DFT results

crystal & space group & method & average nearest-neighbor distance at the 5-coordinate Hg site [angstrom] \\
\hline
Hg2SeTe & C2/m & rev-vdW-DF2 & 2.952 \\